Computed values

At the DFT-r2SCAN level, an O atom (bonded to 2 In and 1 Ga; 3.31 Å from the defect) at interstitial H (charge +1; as a hydroxyl; nearest metals Zn at 2.6 Å, Zn at 2.6 Å and In at 3.1 Å) in low-density amorphous structure of InGaZnO₄ at 4.75 grams per cubic centimetre (remark: not checked against measurements; a learned potential made the glass; without the cell's charged background, about 0.2 eV higher per unit of positive charge; with the core hole its sign may differ) shows an initial-state O 1s core-level binding energy shift relative to the O average in the defect-free film of 0.25 eV and a change in the atom's initial-state O 1s binding energy on introducing the defect of 0.15 eV.